## Al1 Cu1 (C2/m), complex of a Cu vacancy defect and F at an interstitial site, Cu vacancy at the 4i site, nearest neighbor Al at 2.49 Å, β = 125°
r2SCAN meta-GGA results
remark: not checked against measurements; a lower pair with a displaced host atom isn't counted
E_f − E_f,min for F sites, Cu-rich limit bounded by zero native defect formation energy: 0.14 eV
E_f − E_f,min for F sites, Al-rich limit bounded by zero native defect formation energy: 0.14 eV
formation energy relative to the most stable F site, at the midpoint of the chemical potential range: 0.14 eV

## cobalt disilicide (Fm-3m), off-center substitutional F at the Si site
r2SCAN meta-GGA results
remark: not checked against measurements
E_f − E_f,min for F sites, Co-rich limit bounded by zero native defect formation energy: 0.97 eV